compound	symmetry	method	result
MnTiGeO6	P4_2nm	r2SCAN+U	Mn RMS displacement per axis at 0 K 0.034 Å; Ti RMS displacement per axis at 0 K 0.038 Å; Ge RMS displacement per axis at 0 K 0.033 Å; O RMS displacement per axis at 0 K 0.051 Å
ZnCoFe4O8	F-43m	r2SCAN+U	Zn RMS displacement per axis at 0 K 0.040 Å; Co RMS displacement per axis at 0 K 0.040 Å; Fe RMS displacement per axis at 0 K 0.039 Å; O RMS displacement per axis at 0 K 0.052 Å